| Compound | Case | Method | Result |
|---|---|---|---|
| TS for cleavage of the Zr-O bond of the ZrO2 cluster model Zr(OH)F2-OZr(OH)3 by acid hydrolysis with aqueous H3O⁺ | 3 further explicit waters, etchant at 1 mol/L, hydrolysis; at this point: Zr-O breaks | B3LYP-D4/C-PCM | Zr-O distance (bond to the leaving group) 3.137 Å; magnitude of the imaginary frequency 91 cm-1 |
| Zr-O hydrolysis TS in water, Zr(OH)F2-OZr(OH)3 cluster model of ZrO2 | 3 further explicit waters, in pure water, hydrolysis; at this point: Zr-O breaks | B3LYP-D4/C-PCM | Zr-O distance (bond to the leaving group) 3.224 Å; magnitude of the imaginary frequency 93 cm-1 |
| the fourth intermediate in the aqueous cleavage of the Zr-O bond of Zr(OH)2F-OZr(OH)3 (a cluster model of ZrO2) by H2O2 (keeping its O-O bond) | 3 further explicit waters, etchant at 1 mol/L, a path on which the metal first binds the new group; at this point: with the bond whole and a new group other than water on the metal | B3LYP-D4/C-PCM | Zr-O distance (bond to the leaving group) 2.157 Å |
| third intermediate (INT3) in the aqueous H3PO4 cleavage of the Zr-O bond of Zr(OH)3-OZr(OH)3, a cluster model of ZrO2 | 1 further explicit water, etchant at 1 mol/L, a path on which the metal first binds the new group; at this point: with the bond whole and a new group other than water on the metal | B3LYP-D4/C-PCM | Zr-O distance (bond to the leaving group) 2.104 Å |
| second transition state for breaking the Zr-O bond between Zr(OH)3 and OSi(OH)3 with HCl in water, in a cluster model of zirconium silicate | 3 further explicit waters, etchant at 1 mol/L, its parts already together, a path on which the metal first binds the new group; at this point: 2 H transfers | B3LYP-D4/C-PCM | Zr-O distance (bond to the leaving group) 2.251 Å; magnitude of the imaginary frequency 615 cm-1 |